Computed values

1. uncoated AlN(10-10) substrate, ordered monolayer of the amine C6H7N (R-NH2 → RNH2*, R = phenyl), 2-molecule cell, 4.32 molecules/nm²: rev-vdW-DF2 (remark: this kind of calculation missed its lab check; protons moved, so the layer isn't quite the equation's product) monolayer thickness (from the uncoated surface's top atom to the molecules', not counting H) 5.1 Å
2. Mo3Si in Pm-3n, one Cl atom captured by the Si monovacancy, Cl coordinated by 12 Mo: DFT-r2SCAN (remark: not checked against measurements) binding energy of interstitial Cl to the vacancy (positive if they attract, without zero-point energy) 6.22 eV, binding energy of interstitial Cl to the vacancy (positive if they attract, with zero-point energy) 6.26 eV
3. Zn at the coincidence interface of Ru(0001) with TiN(001), one solute atom per 1.01 nm², matched at 16:11 surface cells, rotated by 4.3°, TiN strained by 3.1% and -0.2%: DFT-r2SCAN (remark: not checked against measurements; an idealized interface, with no sites tried inside the TiN) free-surface segregation energy from a substitutional site in bulk Ru (negative if bound) (solute on the TiN fracture surface) 0.67 eV
4. a regular Si-Si bond with added N near the interface of SiO2 on Si0.5Ge0.5(001) strained to Si, 1.6 Å into the Si0.5Ge0.5 from interface 1: DFT-HSE06 (remark: one site in one model; a metastable level; the defect moves or rebonds away from this site; its rebonding leaves an atom further out short of a bond; this method missed its lab check) transition level above valence band of Si0.5Ge0.5 (+1/0) 0.73 eV
5. Mg3CdTe4 in P-43m, tellurium-site arsenic, ordered phase of the alloy: DD-RSH-CAM (remark: a charge may not be stable; this method missed its lab check on levels) zero phonon line (electron capture at charge 0) 2.44 eV, relaxation energy (electron capture at charge 0) 0.45 eV, mean phonon energy (electron capture at charge 0) 25 meV, lower bound on the Huang Rhys factor (electron capture at charge 0) 18.1, classical barrier to nonradiative capture (electron capture at charge 0) 2.19 eV, emission peak if radiative (electron capture at charge 0) 1.99 eV
6. tetragonal rutile SnO2, tin-site technetium, charge 0, spin 3/2, about D2h symmetry, nucleus: O with 1 Tc at 2.02 Å and 2 Sn at 2.07 Å, 2.02 Å from the atom with the most spin, mean of 4 alike: PBEsol on HSE06 geometries isotropic ¹⁷O hyperfine coupling a 0.57 MHz, axial ¹⁷O hyperfine coupling b (A∥ = a + 2b) -3.30 MHz, quadrupole coupling eQVzz/h of ¹⁷O 5.86 MHz, net spin on the atom (in its Voronoi cell) 0.100 electrons
7. monoclinic ZrO2 in P21/c, Ru on Zr's site, charge -1, spin 1/2, about C1 symmetry, nucleus: O with 1 Ru at 2.00 Å and 2 Zr at 2.05 to 2.08 Å, 2.0 Å from the atom with the most spin: PBEsol on HSE06 geometries isotropic ¹⁷O hyperfine coupling a -1.04 MHz, axial ¹⁷O hyperfine coupling b (A∥ = a + 2b) -5.58 MHz, quadrupole coupling eQVzz/h of ¹⁷O -3.58 MHz, net spin on the atom (in its Voronoi cell) 0.030 electrons
8. alpha-quartz SiO2 in P3221, silicon-site aluminum adjacent to silicon-site aluminum, minimum-energy configuration at every charge state: DFT-r2SCAN (remark: not checked against measurements) relaxation volume (charge 0) 22.0 Å³, slope of the formation energy with tensile biaxial strain in the (001) plane (charge 0) -141 meV/%, slope of the formation energy with tensile strain under uniaxial stress along [100] (charge 0, minimum over orientations) -81 meV/%, slope of the formation energy with tensile strain under uniaxial stress along [100] (charge 0, maximum over orientations) -15 meV/%
9. α-Al2O3, aluminum-site magnesium adjacent to aluminum-site zinc, charge -1, spin 1/2, about C1 symmetry, nucleus: O with 2 Al at 1.86 to 1.97 Å, 1 Mg at 1.98 Å and 1 Zn at 2.08 Å, with the most spin: DD-PBE0 on HSE06 geometries (remark: HSE06, which gave the structure, may spread the hole too far) isotropic ¹⁷O hyperfine coupling a -45.8 MHz, axial ¹⁷O hyperfine coupling b (A∥ = a + 2b) -98.2 MHz, quadrupole coupling eQVzz/h of ¹⁷O -12.3 MHz, net spin on the atom (in its Voronoi cell) 0.613 electrons
10. homogeneous gas-phase protolytic reaction between TiH3I and H2 producing TiH4 and HI: ωB97X-D3(BJ) Ti-I distance (reacting bond in the first reactant) 2.51 Å, Ti-I Mayer bond order (reacting bond in the first reactant) 1.20, Hirshfeld charge on the Ti in the first reactant 0.46 e, H-H distance (reacting bond in the second reactant) 0.76 Å, H-H Mayer bond order (reacting bond in the second reactant) 1.00
11. ZrN in Fm-3m, Os migration by the vacancy mechanism, on Zr's site, paired with a vacancy of Zr: PBEsol on r2SCAN geometries (remark: not checked against measurements; a structure wasn't relaxed in its final electronic state) solute-vacancy binding energy (positive if they attract) 0.40 eV
12. isolated Sn(ads) at step B (triangular microfacet) of Ti(0001): RPBE (remark: the adatom is metastable, as it's lower once it enters or rearranges the surface) energy at the step's foot relative to the terrace -0.527 eV
13. monoclinic HfO2, hafnium-site lutetium adjacent to a lithium interstitial, minimum-energy configuration at every charge state: DFT-HSE06 (remark: the supercell may bias an open shell's anisotropy; it may have changed its form; not checked against measurements) transition level above the valence band top at a hydrostatic volume change of +1.5% (+1/0) 0.343 eV, transition level above the valence band top at -1% strain under uniaxial stress along [100] (+1/0) 0.305 eV
14. a single W adatom on Cu(111) with Pb in a quarter of its top layer: DFT-PBEsol (remark: the same calculation in r2SCAN+rVV10 missed its lab check on metal adatoms; the adatom is metastable, as it's lower once it enters or rearranges the surface; functionals disagree on its spin; the added element's arrangement is assumed) adsorption energy from the free atom (negative if bound) -4.577 eV
15. wurtzite BeO in P63mc, Ce on Be's site: r2SCAN with HSE06 band edges (remark: an unsure finite-size correction; not checked against measurements) zero phonon line (electron capture at charge +2) 6.32 eV, relaxation energy (electron capture at charge +2) 1.01 eV, mean phonon energy (electron capture at charge +2) 109 meV, lower bound on the Huang Rhys factor (electron capture at charge +2) 9.3, classical barrier to nonradiative capture (electron capture at charge +2) 6.98 eV, emission width at 300 K (electron capture at charge +2) 0.79 eV
16. Pt2Al3 in P-3m1, freestanding 0.44-nm-diameter nanowire oriented along the [10-10] direction, modeled as a periodic Al4Pt3 cell of 7 atoms: DFT-r2SCAN (remark: partly reconstructed from the ideal cut) mean change in bond length on relaxing from the ideal cut -2.9 %, largest distance between nuclei across the wire 3.4 Å
17. O vacancy with added 2 F near the interface of Al2O3 on 4H-SiC(0001), a-Al2O3, 0.8 Å from interface 1 with the Si-terminated (0001) face of 4H-SiC: DFT-r2SCAN (remark: one site in one model; a lower structure may be missing; includes a wider rearrangement of the stack; not checked against measurements) binding energy (positive if bound) relative to 2 free F atoms (Fermi level at the VBM of 4H-SiC) 9.95 eV
18. amorphous ternary oxide containing gallium and zinc in a mole ratio of 2 to 1, O atom (bonded to 3 Ga and 1 Zn; 2.88 Å from the defect) at an O vacancy (charge 0; the missing O was bonded to 2 Ga and 2 Zn; nearest metals Ga at 1.6 Å, Ga at 1.8 Å, Zn at 2.5 Å, Zn at 2.6 Å and Zn at 2.8 Å): HSE06 on r2SCAN geometries (remark: such values missed their lab check; a learned potential made the glass) quadrupole coupling C_Q of ¹⁷O -1.93 MHz
19. one H2 molecule on free-standing graphene with a ten-atom hole (two fused rings) whose 8 rim atoms each carry one H, in its physisorption well: r2SCAN+rVV10 H-H bond length in the molecule 0.744 Å, largest displacement of an atom of the sheet 0.08 Å, net spin moment 0.00 μB
20. Si2N2O in Cmc21, Al on Si's site next to Al on Si's site, charge 0, spin 1, about C1 symmetry, nucleus: Si with 1 O at 1.61 Å and 3 N at 1.71 to 1.73 Å, 1.73 Å from the atom with the most spin: DFT-HSE06 net spin on the atom (in its Voronoi cell) 0.003 electrons, net s spin on the atom (in its PAW sphere) -0.003 electrons, net p spin on the atom (in its PAW sphere) -0.008 electrons, net d spin on the atom (in its PAW sphere) 0.006 electrons
21. reaction 5 MoO2Br2(g) + 8 SiHCl3(g) + 18 H2(g) → Mo5Si3(s) + 5 SiBr2(g) + 24 HCl(g) + 10 H2O(g): optB88-vdW//rev-vdW-DF2 (remark: this method missed its lab check, putting depositions too far uphill) electronic reaction energy 20.49 eV, reaction free energy with each gas at 1 bar (200 °C) 15.47 eV, reaction free energy with each gas at 1 bar (300 °C) 14.11 eV, reaction free energy with each gas at 1 bar (400 °C) 12.79 eV
22. SiO2/4H-SiC structure with polar interfaces, O atom (bonded to 3 Si at 1.74 to 1.81 Å; 4.7 Å from the defect's centre; 5.6 Å into the amorphous SiO2 from the interface at the C face (000-1) of 4H-SiC) at an O vacancy (charge +2; 2.5 Å into the amorphous SiO2 from the interface at the C face (000-1) of 4H-SiC) in a stack: HSE06 ΔSCF (remark: atoms' shifts narrowly missed their lab check; one small model of the interface; atoms move off their sites; not converged with the cell's size) core-level O 1s binding-energy shift (relative to the same atom without the defect) 3.04 eV
23. the reaction Ni(C2H4)Cl* → NiCl* + C2H4* on Al-terminated NiAl(100): rev-vdW-DF2 Ni-C distance in the transition state (breaking bond) 3.69 Å, magnitude of the transition state's imaginary frequency (rigid slab) 70 cm-1, net Bader charge on the adsorbate in the transition state -3.46 e, zero-point correction to the forward barrier -0.03 eV
24. hydrogen-covered silicon (111) surface, reaction GaCH3(g) + H* → GaH(CH3)* (insertion in a surface bond) at a surface Si atom, 1.15 nm² surface cell: rev-vdW-DF2//r2SCAN+rVV10 (remark: not checked against measurements) activation barrier (from the adsorbed state) 0.54 eV, transition-state energy (relative to the separated reactants) 0.30 eV, reverse barrier 1.32 eV, overall barrier (largest rise from any state to a later one) 0.54 eV